Simulation summary

## a single Cu adatom at a close-packed step, with Ru in every second site of its edge, of Cu(100)
transition-state theory on RPBE with PBEsol's prefactor results
remark: the same calculation in r2SCAN+rVV10 missed its lab check on barriers; the added element's arrangement is assumed; the prefactor is assumed, and may be tenfold off
step-down rate per path via exchange with a step-edge atom at 25 °C: 360000 s⁻¹
step-down rate per path via exchange with a step-edge atom at 100 °C: 9.3e+06 s⁻¹
step-down rate per path via exchange with a step-edge atom at 250 °C: 3.8e+08 s⁻¹
step-down rate per path via exchange with a step-edge atom at 400 °C: 2.9e+09 s⁻¹

## isolated Ru adatom at the A step of stepped Ir(111) (square microfacet)
transition-state theory on r²SCAN+rVV10 results
remark: this method missed its lab check on barriers; functionals disagree on its spin; the prefactor is assumed, and may be tenfold off
step-down rate per path via exchange with a step-edge atom at 25 °C: 780 s⁻¹
step-down rate per path via exchange with a step-edge atom at 100 °C: 63000 s⁻¹
step-down rate per path via exchange with a step-edge atom at 250 °C: 9.4e+06 s⁻¹
step-down rate per path via exchange with a step-edge atom at 400 °C: 1.5e+08 s⁻¹

## a single Ir adatom at a close-packed step of W(110)
transition-state theory on r²SCAN+rVV10 results
remark: this method missed its lab check on barriers; the program warned about an electronic state; the slab's magnetism may be an artefact; the prefactor is assumed, and may be tenfold off
step-down rate per path via exchange with a step-edge atom at 25 °C: 4.4e-14 s⁻¹
step-down rate per path via exchange with a step-edge atom at 100 °C: 5.4e-09 s⁻¹
step-down rate per path via exchange with a step-edge atom at 250 °C: 0.0034 s⁻¹
step-down rate per path via exchange with a step-edge atom at 400 °C: 5.6 s⁻¹

## Mo/Mo(110), single adatom at a close-packed step with alternating Mo and Cu edge atoms
transition-state theory on RPBE with r²SCAN+rVV10's prefactor results
remark: the same calculation in r2SCAN+rVV10 missed its lab check on barriers; the adatom is metastable, as it's lower once it enters or rearranges the surface; the added element's arrangement is assumed; the prefactor is assumed, and may be tenfold off
step-down rate per path via exchange with a step-edge atom at 25 °C: 18000 s⁻¹
step-down rate per path via exchange with a step-edge atom at 100 °C: 750000 s⁻¹
step-down rate per path via exchange with a step-edge atom at 250 °C: 5.2e+07 s⁻¹
step-down rate per path via exchange with a step-edge atom at 400 °C: 5.5e+08 s⁻¹

## a single Mo adatom at a B step (with a triangular microfacet) of Ru(0001)
transition-state theory on PBEsol results
remark: the same calculation in r2SCAN+rVV10 missed its lab check on barriers; the prefactor is assumed, and may be tenfold off
step-down rate per path via exchange with a step-edge atom at 25 °C: 2200 s⁻¹
step-down rate per path via exchange with a step-edge atom at 100 °C: 150000 s⁻¹
step-down rate per path via exchange with a step-edge atom at 250 °C: 1.9e+07 s⁻¹
step-down rate per path via exchange with a step-edge atom at 400 °C: 2.8e+08 s⁻¹

## isolated Mo adatom at the A step of stepped Co(0001) (square microfacet)
transition-state theory on RPBE results
remark: the same calculation in r2SCAN+rVV10 missed its lab check on barriers; functionals disagree on its spin; the prefactor is assumed, and may be tenfold off; only a scale, as the barrier is under 3 kT
step-down rate per path via exchange with a step-edge atom at 400 °C: 2.9e+11 s⁻¹

## a single Cu adatom at an A step (with a square microfacet) of Al(111)
transition-state theory on PBEsol with r²SCAN+rVV10's prefactor results
remark: the same calculation in r2SCAN+rVV10 missed its lab check on barriers; the prefactor is assumed, and may be tenfold off; only a scale, as the barrier is under 3 kT
step-down rate per path via exchange with a step-edge atom at 25 °C: 2.4e+12 s⁻¹
step-down rate per path via exchange with a step-edge atom at 100 °C: 2.4e+12 s⁻¹
step-down rate per path via exchange with a step-edge atom at 250 °C: 2.5e+12 s⁻¹
step-down rate per path via exchange with a step-edge atom at 400 °C: 2.5e+12 s⁻¹

## one adsorbed Rh atom at a B-type step (triangular microfacet) of Rh(111) with an alternating Rh–Sn step edge
transition-state theory on r²SCAN+rVV10 with PBEsol's prefactor results
remark: this method missed its lab check on barriers; the adatom is metastable, as it's lower once it enters or rearranges the surface; the slab's magnetism may be an artefact; the added element's arrangement is assumed; the prefactor is assumed, and may be tenfold off; only a scale, as the barrier is under 3 kT
step-down rate per path via exchange with a step-edge atom at 400 °C: 1.6e+11 s⁻¹